Computed values

Crystal; Space group; System; Method; Remark; Result
Ti₂NaCAs; P4mm, no. 99; -1.2% axial strain in the [100] direction; RPBE; -; "energy difference ΔE with respect to the unstrained lattice 0.865 meV/atom; uniaxial stress σ (positive in tension) -1.015 GPa"
PtRu₄; I4/mmm, no. 139; -; PET-OMat-S (machine-learned potential); without LO-TO splitting; ω_max(Γ) 234 cm-1
alpha-diplatinum silicide; -; -; rSCAN; -; calculated band gap 0.0 eV
copper cobalt tin sulphide (Cu₂CoSnS₄); Fmm2, no. 42; -; HSEsol; -; net spin moment 0.0 Bohr magnetons per atom
Ta₂YLaO₈; C2, no. 5; -; SevenNet-l3i5 (machine-learned potential); without LO-TO splitting; ω_max(Γ) 783 cm-1
NbZrSiGe; Pmm2, no. 25; -; DFT-PBEsol; -; atomic volume 17 A^3/atom
TiNbGe2Si2; C2; +1% uniaxial strain along [100], other dimensions held; DFT-PBE; -; D(E) averaged from about 0.2 eV below to about 0.2 eV above EF 0.279 states/eV per atom
ordered Sb₂S₁.₅Se₁.₅; Pm, no. 6; -; PET-OMAD-S+D3(BJ) (machine-learned potential); -; atomic volume 23 A^3/atom
AlAg₆As; Pmm2, no. 25; -; MACE-MPA-0 (machine-learned potential); -; incompressibility 82 GPa
Mn₅Si₃; P6₃/mcm, no. 193; biaxial ε∥ = -1.5%, (0001) plane; PET-OMat-S (machine-learned potential); -; "energy difference ΔE with respect to the unstrained lattice 5.057 meV/atom; average in-plane stress (tensile positive) -4.669 GPa"
strontium zirconium trioxide (SrZrO₃); Pm3̄m, no. 221; at 5 gigapascals; DFT-PBEsol; -; lowest Γ-point phonon frequency excluding acoustic modes (imaginary reported as negative) -75.74 cm-1
ordered Si₁.₅Ge₀.₅C; P3m1, no. 156; at 6 gigapascals; DFT-PBEsol; -; "unit-cell parameter a 3.025 Å; unit-cell parameter c 18.87 Å; density 4.016 g/cm3; nearest-neighbor distance averaged over all atoms 2.025 Å"